First-principles data

Ti6CoSe2 (P31m), neutral Co-on-Se antisite, 27-atom cell
functional: r2SCAN
average outward breathing displacement of the defect's nearest neighbours: -0.069 Å
largest displacement of a host atom: 0.114 Å

Sr2AuIn6 (P-3), neutral vacant In site (VIn), supercell of 27 atoms
functional: r2SCAN
average outward breathing displacement of the defect's nearest neighbours: 0.031 Å
largest displacement of a host atom: 0.444 Å

In3Al3As5Sb (P3m1), neutral vacant As site (VAs) (site 3 of 5), supercell of 36 atoms
functional: r2SCAN
average outward breathing displacement of the defect's nearest neighbours: -0.302 Å
largest displacement of a host atom: 0.399 Å

Mg2Ga3AlO8 (C2/m), neutral O vacancy (next to 1 Al, 1 Ga and 2 Mg), 28-atom cell
functional: r2SCAN
average outward breathing displacement of the defect's nearest neighbours: -0.013 Å
largest displacement of a host atom: 0.264 Å

Y3Pt2AgIn3 (P31m), neutral vacant In site (VIn), supercell of 27 atoms
functional: r2SCAN
average outward breathing displacement of the defect's nearest neighbours: -0.632 Å
largest displacement of a host atom: 2.394 Å

HfIrGe (P6_3mc), neutral vacant Ir site (VIr), supercell of 36 atoms
functional: r2SCAN
average outward breathing displacement of the defect's nearest neighbours: -0.092 Å
largest displacement of a host atom: 0.149 Å

InGa3As4 (Pmm2), neutral As-on-Ga antisite defect (AsGa) (site 1 of 2), supercell of 32 atoms
functional: r2SCAN
average outward breathing displacement of the defect's nearest neighbours: 0.135 Å
largest displacement of a host atom: 0.161 Å

Nb2MoAl9 (C2/m), neutral Nb-on-Al antisite defect (NbAl) (site 3 of 5), supercell of 36 atoms
functional: r2SCAN
average outward breathing displacement of the defect's nearest neighbours: 0.008 Å
largest displacement of a host atom: 0.089 Å